Computed values

Calculations on the S_Se defect in NbSeTe (P-3m1) (1 of 8 replaced) with PBE+D3(BJ) yield a density of states N(E) averaged over approximately E_F ± 0.4 eV of 0.721 states/eV per atom.
Calculations on Cu substituting for Ni in ScNi2 (Fd-3m) (1 in 16) with rVV10 yield a density of states N(E) averaged over approximately E_F ± 0.4 eV of 0.782 states/eV per atom.
Calculations on Si substituting for Al (12-fold site) in Pt3Zn3Al2 (Pm) (1 in 8) with DFT (LDA) yield a density of states N(E) averaged over approximately E_F ± 0.4 eV of 0.284 states/eV per atom.
Calculations on BaSrBi5Sb (P4/mmm) with DFT-PBEsol (remark: doubtful) yield a density of states N(E) averaged over approximately E_F ± 0.4 eV of 0.555 states/eV per atom.